DFT results

compound	symmetry	case	functional	remark	result
monoclinic Lu3Sc3P2As3Sb	Cm	-	HSE	-	formation energy -1.6 eV per atom
TaCo2	Fd-3m	at 6 GPa	r²SCAN	-	density of states within about 0.2 eV of the Fermi level 0.771 states/eV per atom; spin polarisation near the Fermi level 24.55 %; largest spin moment on one atom 1.470 μB
monoclinic MnFe	C2/m	-	GGA-PBEsol	-	density of states within about 0.2 eV of the Fermi level 1.164 states/eV per atom; mean Fermi velocity 3.218 10⁵ m/s
rhombohedral Fe2Cr3S8	R3m	-	GGA-PBEsol	doubtful	formation energy -0.6 eV per atom